Simulation summary

Q: What does DFT-r2SCAN give for the (110) surface plane of Ti3Pd5 (space group No. 123) (11.7 Å film)?
A: The DOS near E_F (about ±0.2 eV) is 0.757 states/eV per atom.

Task: estimate the DFT-PBEsol result for the (110) surface plane of W5Mo2 (space group No. 12) (4.3 Å film).
Answer: DOS near E_F (about ±0.2 eV) 1.030 states/eV per atom